DFT results

LiMoOF₄ in P4/n, #85, temperature: 300
functional: Boltzmann equation in r²SCAN+U+rVV10
average phonon linewidth-to-frequency ratio at 300 K from r2SCAN+U+vdW: 3.2 %
off-diagonal share of the phonon thermal conductivity at 300 K in an r2SCAN+U BTE calculation: 13.89 %